When Ba2CuSe2I2 in I4/mmm is calculated with r2SCAN+rVV10, the formation enthalpy is -1.6 eV per atom.

We ran DFT (r2SCAN) on Mg4Ir2SnSi in P-6m2 and found that its average interband dielectric loss factor ε″ over the 800–2500 nm band is 12.

When Ta3PdN in Cmcm is calculated with DFT (r2SCAN), the real dielectric function ε1(633 nm) is 3.3 and the Im(ε) at 633 nm is 25.

When TcCl2F5 in P-1 is calculated with r2SCAN+rVV10, the magnitude of e²qQ/h at the Cl site is 107 MHz and the frequency of the uppermost Cl NQR line is 53.7 MHz.

We ran r2SCAN+rVV10 shifted to the HSE06 gap on K4H2S in I4_1/amd and found that its direct absorption onset at α = 1 μm⁻¹ is 4.36 eV, its calculated onset–gap separation (E_onset − E_gap) is 0.00 eV, its direct absorption onset at α = 10 μm⁻¹ is 4.40 eV, its absorption coefficient at 589 nm from direct transitions is 0.00 per μm and its limiting efficiency of a 0.5-micrometre-thick solar cell based on the direct absorption spectrum is 0.0 %.

We ran DFT (r2SCAN) on YbIrSn in P-62m and found that its resistivity–mean free path product along the worst axis is 24.5 ×10⁻¹⁶ Ω m².

We ran DFT (r2SCAN) on NH4NaLi2(SO4)2 in C2 and found that its NN N–H separation is 1.02 Å, its NN S–O separation is 1.47 Å, its NN Li–O separation is 1.87 Å and its NN Na–O separation is 2.34 Å.

We ran r2SCAN+U on Li4CrNbO6 in C2 and found that its mean Li Bader volume is 2.9 Å3, its mean Cr Bader volume is 7.5 Å3, its mean Nb Bader volume is 8.7 Å3 and its mean O Bader volume is 13.4 Å3.

When pyrochlore Yb2Ge2O7 is calculated with DFT (r2SCAN), the principal EFG component Vzz at the Ge site is 1.87 ×10²¹ V/m², the asymmetry parameter η of the Ge EFG tensor is 0.00, the magnitude of e²qQ/h at the Ge site is 8.87 MHz and the frequency of the uppermost Ge NQR line is 1.48 MHz.

When Na3MnPu2Se6 in C2/m is calculated with r2SCAN+rVV10, the on-site magnetic moment m_Mn is 4.43 Bohr magnetons and the on-site magnetic moment m_Pu is 4.56 Bohr magnetons.

We ran DFT (r2SCAN) on ordered Na1.5Li0.5BeF4 in P2_1/c and found that its avg. Bader charge (Na) is 0.91 e, its avg. Bader charge (Li) is 0.91 e, its avg. Bader charge (Be) is 1.78 e and its avg. Bader charge (F) is -0.90 e.

When Pd2ZnIn2 in P-3m1 is calculated with DFT (r2SCAN), the absorption cross section per unit volume of a small sphere in water from 400 to 700 nm is 17 μm²/μm³ and the absorption cross section per unit volume of a small sphere in water from 700 to 1350 nm is 8.3 μm²/μm³.

When ordered Hf0.5Zr0.5PdCuIn in P-4m2 is calculated with DFT (r2SCAN), the mean Hf Bader volume is 14.0 Å3, the mean Zr Bader volume is 14.2 Å3, the mean Pd Bader volume is 20.2 Å3, the mean Cu Bader volume is 15.5 Å3 and the mean In Bader volume is 18.1 Å3.

We ran DFT (r2SCAN) on ordered Sn0.2Ge0.8Se in C2/m and found that its mean Sn Bader volume is 22.4 Å3, its mean Ge Bader volume is 18.5 Å3 and its mean Se Bader volume is 27.3 Å3.

When MgSnF4 in C2/c is calculated with hybrid DFT (HSE06), the calculated direct gap Eg^dir is 4.58 eV, the calculated fundamental gap including spin–orbit effects is 4.52 eV and the calculated lowest direct energy gap with spin–orbit effects is 4.54 eV.

We ran DFT (r2SCAN) on Y2Ni3PdSi4 in P-4m2 and found that its B0 is 148 GPa.